Simulation summary

## polar o-phase (Pca21) HfO2 (010) film with 6 layers of metal ions and vacuum on both sides, top and bottom surfaces each with 2 adsorbed HCl per 26 Å² cell, polar direction c
r2SCAN+rVV10 results
remark: not checked against measurements; sensitive to the arrangement of H; the k-mesh can miss a band edge
electron affinity (EA) based on the bulk conduction band edge, averaged over the top and bottom surfaces: 3.75 eV

## substrate-free ZrO2 film 5 cation layers thick, cut parallel to the (211) plane of the antipolar Pbca crystal, indexed with a = 10.1 Å, b = 5.3 Å, c = 5.1 Å, slab cell relaxed in plane, per-area values normalized to the as-cut area, no adsorbates
r2SCAN+rVV10 results
remark: not checked against measurements; the k-mesh can miss a band edge
electron affinity (EA) based on the bulk conduction band edge, averaged over the top and bottom surfaces: 3.09 eV